Computed values

AlCu in Pm-3m, started as P4/mmm
functional: GGA-PBE
density of states within about 0.2 eV of the Fermi level: 0.347 states/eV per atom
mean Fermi velocity: 9.032 10⁵ m/s
energy relative to the CsCl type structure: 0.00 meV/atom

YP in Fm$\bar{3}$m
functional: LDA
density of states within about 0.2 eV of the Fermi level: 0.115 states/eV per atom
shear modulus (Hill average): 66.82 GPa
Young's modulus (Hill average): 163.8 GPa
elastic constant C11: 242.0 GPa
elastic constant C12: 28.46 GPa
elastic constant C44: 48.37 GPa

β-SnS in Cmcm, +1.6% uniaxial strain along [001], other dimensions held
functional: rev-vdW-DF2
energy relative to the unstrained cell: 1.501 meV/atom
uniaxial stress, positive in tension: 1.329 GPa

ScBN$_2$ in P$\bar{6}$m2
functional: PET-OMat-S (machine-learned potential)
remark: without LO-TO splitting
highest zone-center phonon: 846 cm-1